bixbyite In2O3 in Ia-3, Ti on In's site next to a vacancy of In, on the In site with 6 O neighbours at a mean 2.18 Å and the In site with 6 O neighbours at a mean 2.19 Å, net spin 1 μB at charge +1 and 0 μB at charge 0 by DD-r2SCAN (remark: one charge is never the lowest (negative U); the host also self-traps holes; such values missed their lab check) => vertical PL energy, valence band hole captured by the defect at q = 0 0.82 eV
conversion of MoCl4(g) and 10/3 SiH3N(CH3)2(g) into MoSi2(s), 4/3 SiCl3N(CH3)2(g), 2 CH3NCH2(g) and 6 H2(g) by CCSD(T) with measured sublimation enthalpies and rev-vdW-DF2's formation energy of the solid => 298 K reaction enthalpy -3.54 eV
bare In0.5Ga0.5As(110), surface Ga atom (bonded to 3 As, and to N of the adsorbate; 0.6 Å below the adsorbate-free surface's top heavy atom) beside intact adsorbed aniline, coverage 0.69 per nm² by HSE06 ΔSCF on r2SCAN+rVV10 geometries (remark: its lab check passed, but had no case like this; the alloy is an ordered stand-in; its calibration, in a metal, may not carry over) => EB(Ga 2p3/2) (adsorbate-free surface E_vac = 0, calibrated to one experimental line) 1121.90 eV
Mg_3 cluster on H-terminated 4H-SiC(0001) (one H per top-layer Si atom), unreacted adsorbed state by r2SCAN+rVV10 (remark: this method missed its lab check) => energy of the heaped or upright form relative to the flat-lying form 0.18 eV
a-InGaZnO4 with OH coverage of 6.9 nm⁻², surface O atom (bonded to H and Ga, and to Hf of the adsorbate; donating an H bond to O; 1.4 Å below the adsorbate-free surface's top heavy atom) beside the adsorbed product of the step O-Hf(NMe2)3* + H2O → O-Hf(NMe2)2(OH)* + HNMe2 (earlier: Hf(NMe2)4 binds at O-H and loses NMe2 as HNMe2), areal coverage of 0.86 per square nanometer by HSE06 ΔSCF on r2SCAN+rVV10 geometries (remark: its lab check passed, but had no case like this; one small patch, and a learned potential made the glass; the surface is metastable, as it has a lower form; the product may have lower forms) => EB(O 1s) (adsorbate-free surface E_vac = 0, calibrated to one experimental line) 536.06 eV, O 1s BE shift from the substrate signal 1.53 eV
first transition state in the aqueous cleavage of the Zr-N bond of ZrF3-NH2 (a cluster model of the oxidised surface of a nitride of Zr) by H2O2 (keeping its O-O bond), 3 further explicit waters, etchant at 1 mol/L, a path on which the metal first binds the new group; at this point: Zr-O forms by B3LYP-D4/C-PCM => Zr(central)–N(leaving) bond length 2.395 Å, magnitude of the imaginary wavenumber 88 cm^-1, length of the partially formed Zr-O bond 2.984 Å, attack angle relative to the bond to the leaving group 126 degrees
a-InGaZnO (In:Ga:Zn = 2:3:1), O atom (bonded to 3 In and 1 Zn; 2.96 Å from the defect) at interstitial H (charge +1; as a hydroxyl; nearest metals Ga at 2.4 Å, Ga at 2.6 Å, In at 2.7 Å, Ga at 2.8 Å and Ga at 3.0 Å) by r²SCAN (remark: such values missed their lab check; a learned potential made the glass; the sign means little, as η is near 1) => ¹⁷O quadrupole coupling C_Q (eQV_zz/h) -2.40 MHz, EFG tensor asymmetry 0.93
amorphous In-Ga-Zn oxide (In:Ga:Zn = 3:1:1), O atom (bonded to 2 In and 1 Ga at 1.92 to 2.17 Å), defect-free, quenched sample 5 by HSE06 on r2SCAN geometries (remark: such values missed their lab check; a learned potential made the glass) => ¹⁷O quadrupole coupling C_Q (eQV_zz/h) 6.25 MHz
cubic NbC in Fm-3m, vacancy-mediated Cr diffusion, on the Nb sublattice, in a pair with one Nb vacancy by optB86b-vdW on r2SCAN geometries (remark: the same calculation in r2SCAN missed its lab check) => Ea for diffusion at constant cv 4.42 eV
hydroxylated β-Ga2O3(010) surface with 5.8 terminal and 5.8 bridging OH groups per nm², O atom (in CH3O3S; bonded to S; accepting an H bond from O; one of 2 alike) of the adsorbed product of the step OH* + MeSO3H → O3SMe* + H2O, areal coverage of 0.73 per square nanometer by r2SCAN+rVV10 (remark: the product may have lower forms) => r(O-S) 1.45 Å, d(H···A) of the H-bond accepted from O 2.01 Å, height h above the top non-H atom of the adsorbate-free slab 1.3 Å
aniline adsorbed on zinc-blende ZnS(110), with one H2S for each top Zn, a third of them split into SH and H, coverage 0.82 per nm², intact by rev-vdW-DF2//r2SCAN+rVV10 (remark: not checked against measurements; at best metastable, as a reacted form is lower in r2SCAN+rVV10) => E_ads (negative for stable adsorption) -0.55 eV
reactant adduct in the vapor-phase ligand-exchange step WBr5 + Al(C2H5)3 → W(C2H5)Br4 + Al(C2H5)2Br, multiplicity: doublet by PW6B95-D3(BJ)//ωB97X-D3(BJ) (remark: not checked against measurements; strong spin-orbit coupling is left out) => relative enthalpy at 298 K (vs. separated reactants) -49.1 kJ mol⁻¹
fcc Cu Σ5(210)[001] symmetric tilt grain boundary with substitutional Ag, uniaxial tensile strain along the GB normal at 0 K with fixed transverse dimensions, one silver atom per 0.14 nm² of GB, bicrystal of 30 sites, 3.6 Å wide at its narrowest, 12 Å between GBs by r²SCAN => mean in-plane stress at the peak normal stress, tension positive 10.3 GPa, shear component of the traction on the boundary plane at the maximum normal stress 0.0 GPa
interstitial Ir in amorphous Sc2O3, q = 0 e, averaged over the simulation cells by r²SCAN (remark: not checked against measurements; a learned potential made the glass) => barrier for 10 Å migration out of its deepest site 2.14 eV
the reaction Al(Me-amd)I2* → AlI2* + Me-amd* on Al-terminated NiAl(100), Me-amd: N,N'-dimethylacetamidinate by optB88-vdW//rev-vdW-DF2 (remark: the same calculation in rev-vdW-DF2 missed its lab check; the surface itself rearranges; only an estimate, as no saddle converged; further bonds break past the saddle) => apparent activation energy relative to the gas-phase reactant -2.79 eV
B4 ZnO, Cu dopant on a Zn site neighboring a Li dopant on a Zn site, charge 0, spin 1, about Cs symmetry, nucleus: O with 1 Cu at 1.92 Å and 3 Zn at 1.98 to 2.00 Å, 1.92 Å from the atom with the most spin by r2SCAN on HSE06 geometries (remark: in a test radical the isotropic part was over 25% off the all-electron value) => a_iso(¹⁷O) -8.73 MHz, ¹⁷O dipolar hyperfine coupling T (A∥ = a_iso + 2T) 4.49 MHz
substitutional Cl on the O site in amorphous In-Zn-O (In:Zn = 1:5), at an O site with original In–O bond lengths of 2.04, 2.08 and 2.13 Å by DD-PBE0 (remark: a learned potential made the glass; not checked against measurements; one site in one model; the ion has left its site, so it's more like an interstitial near a neutral vacancy) => (-1/+1) level's depth below the conduction band minimum -0.15 eV
Cl-doped GaAs (F-43m, 6.9×10²⁰ cm⁻³, 3.12% of As sites substituted), neutral dopants in a periodic supercell, undoped r2SCAN lattice parameters, C2v site symmetry, without SOC by r²SCAN (remark: not checked against measurements) => dopant-induced shift of the lowest CBM sublevel -1.566 eV, spectral weight of the lowest level of the split conduction band edge 7 %, doping-induced shift of the second-lowest level of the split conduction band edge 0.070 eV, spectral weight of the first excited sublevel of the split conduction band minimum (CBM) 77 %
amorphous In-Ga-Zn oxide (In:Ga:Zn = 1:4:1), O atom (bonded to 2 Ga; 2.99 Å from the defect) at an O vacancy holding one H (charge -1; as H on metal; the missing O was bonded to 2 Ga and 1 Zn; nearest metals Ga at 1.3 Å, Ga at 1.7 Å, Zn at 2.1 Å, Ga at 3.0 Å and Ga at 3.5 Å) by HSE06 on r2SCAN geometries (remark: such values missed their lab check; a learned potential made the glass; metals trap two of the electrons, and in HSE06 such forms are almost never as stable as charge +1) => ¹⁷O quadrupole coupling C_Q (eQV_zz/h) -5.27 MHz
H-containing amorphous SiBCN (8 at.% H, simulated as Si28B24N54C8H10), reaction B-C + CH3OH → B-OCH3 + H-C of one molecule with one B-C bond, at a representative 1.6 Å B–C bond, with the attacked B coordinated by 2 N and 1 C, and the leaving C by 4 B at 108°, 118° and 119° to that bond by PBE0-D3(BJ) on r2SCAN+rVV10 geometries (remark: the glass is a bond-switching model; this glass's gap and easiest reactions may be those of defects) => computed Γ-point band gap of the cell before the molecule is introduced 3.82 eV, computed band gap Eg of the simulation cell (Γ point, pre-reactive complex) 3.84 eV, computed zone-centre energy gap of the cell at the reaction's saddle point 3.79 eV, computed zone-centre energy gap of the cell at the product geometry 3.83 eV
monoclinic ZrO2 in P21/c, Al dopant on a Zr site neighboring a Ge dopant on a Zr site, charge 0, spin 1/2, about C1 symmetry, nucleus: Al with 6 O at 1.88 to 2.01 Å, part of the defect, 1.93 Å from the atom with the most spin by HSE06 (remark: a lower, rearranged state exists; the isotropic part lacks core polarization) => isotropic component of the aluminum-27 hyperfine interaction -21.6 MHz, axial part b of the aluminum-27 hyperfine interaction (A∥ = A_iso + 2b) 1.13 MHz
a 3-layer stack of α-In2Se3-type Ga2Se3 (fourfold side down) in AbBcA BcCaB CaAbC stacking, sites lettered from the bottom, anions in capitals by rev-vdW-DF2 (remark: not checked against measurements; rough, as the gap is nearly or fully closed) => valence-band maximum (VBM) vs. vacuum above the slab -6.182 eV, CBM energy referenced to the top-surface vacuum level -6.330 eV
2H-AlN, Li dopant on an Al site neighboring a Zn dopant on an Al site, charge -1, spin 1, about Cs symmetry, nucleus: Zn with 4 N at 1.98 to 2.04 Å, part of the defect, 3.16 Å from the atom with the most spin by r2SCAN on HSE06 geometries (remark: the isotropic part lacks core polarization) => ⁶⁷Zn isotropic hyperfine interaction A_iso -12.6 MHz, axial hyperfine parameter b(⁶⁷Zn) (where A∥ = a + 2b) -2.34 MHz
the reaction cyclo[CH(SiI)CHCHCHCH]* → cyclo[CH(Si)CHCHCHCH]* + I* on Si-terminated Mo5Si3(110) by r2SCAN+rVV10//rev-vdW-DF2 (remark: the same calculation in rev-vdW-DF2 missed its lab check; a bond is so stretched that an adsorbate may be little more than its pieces; the barrier may be far too high, as the path may not begin at the reactant's lowest pose) => forward barrier Ea,fwd, referenced to the adsorbed reactant 0.78 eV
a Ge dangling bond (backed by two Ge and one Si) with added OH near the interface of SiO2 on relaxed Si0.25Ge0.75(001), 0.5 Å into the Si0.25Ge0.75 from interface 2 by HSE06 (remark: one site in one model; shallow levels aren't counted; a lower structure may be missing) => stable charge state for EF from EV to EC in Si0.25Ge0.75 0.00 e
gallium zinc oxide (amorphous, 1 Ga per 2 Zn), Ga atom (bonded to 4 O; 3.53 Å from the defect) at interstitial H (charge -1; as H on metal; nearest metals Zn at 1.7 Å, Ga at 1.7 Å, Zn at 2.7 Å, Zn at 3.0 Å and Zn at 3.1 Å) by LAK on r2SCAN geometries (remark: such values missed their lab check; a learned potential made the glass; usually not the lowest form at this charge) => ⁷¹Ga quadrupole coupling constant (C_Q) 4.8 MHz
(001)-oriented polar orthorhombic Hf0.5Zr0.5O2 (space group Pca2_1) between short-circuited tantalum-terminated TaN(111) electrodes, t = 8 cation layers, ordered alloy, B1 TaN strain-matched to the film, abrupt monodomain model, P = 0 for cubic fluorite, 1/2 excess N per outermost cation at the top interface, P pointing from top to bottom by TASK on r2SCAN+rVV10 geometries (remark: the same calculation in HSE06 missed its lab check; an electrode reconstructed) => electron SBH at the interface on the tail side of the polarization vector 1.34 eV, conduction-band offset from the electrode Fermi level (P toward the interface) 2.19 eV, Φp (P pointing away from the interface) 4.02 eV, hole barrier height for polarization directed toward the interface 3.17 eV
gaseous BiF2, name: bismuth difluoride by binary-encounter-Bethe (BEB) theory on Hartree-Fock orbitals with an ωB97M-V threshold (remark: this method missed its lab check) => total electron-impact ionization cross section at the peak 5.65 Å²
[SiO2(OH)2]2- + C6H6O3 = [SiO2(C6H5O3)(OH)]2- + H2O (aqueous), ligand, in any protonation state: maltolate by ωB97M-V/SMD//B3LYP-D4 with no outer waters (remark: not checked against measurements, and ωB97M-V/SMD's mean absolute error on binding constants is 9.3 log units) => log_10 K (25 °C) -1.7, ΔrG⦵(25 °C) 10.0 kJ mol⁻¹
the product complex of the gas-phase ligand exchange Hf(CH3)3F + Al(CH3)3 → Hf(CH3)4 + Al(CH3)2F, singlet by PBE0-D3(BJ)//ωB97X-D3(BJ) (remark: not checked against measurements) => relative enthalpy at 298 K (vs. separated reactants) -73.9 kJ mol⁻¹
bare tetragonal SrTiO3(001), TiO2-ended, ordered monolayer of the carboxylic acid C5H10O2 (R-COOH → RCOO* + H*, R = butyl, H* on a surface anion) by BEEF-vdW on rev-vdW-DF2 geometries (remark: this kind of calculation missed its lab check) => more stable of the coverages 3.3 and 4.95 by energy per molecule 3.30 molecules/nm²
reaction of H3PO4 with YCl2(H2O)–OY(OH)2(H2O) (model compound for Y2O3) that cleaves the Y–O linkage in aqueous solution, 3 added explicit waters, c(etchant) = 1 mol/L, via initial addition of the new group to the metal by r2SCAN-D4/SMD//B3LYP-D4 (remark: this method missed its lab check; the metal has fewer neighbors than in many solids, so may react far more easily than its film; the metal may hold too few waters; ωB97M-V's barriers on metals are below measured ones; forms with a further bridge, which can be much lower, were left out) => log10(k_Eyring/s⁻¹) per bond at 25 °C with 1 mol/L etchant 5.6